{"formula": "KLiNb2S6", "sg": "R3", "xc": "MN15", "theoretical band gap [eV]": 3.54}
{"formula": "Sn₄Si₉C", "sg": "Cm", "case": "+0.8% uniaxial strain parallel to [001]", "xc": "r2SCAN", "longest distance from C to its first shell of neighbours [Å]": 2.175, "mean transverse strain [%]": -0.146}
{"formula": "NaNCO", "sg": "R3m", "xc": "r2SCAN", "mean electron effective mass [electron masses]": 0.63}
{"formula": "CuScCsF₆", "sg": "P312", "xc": "r2SCAN", "net magnetic moment [μB per atom]": 0.11}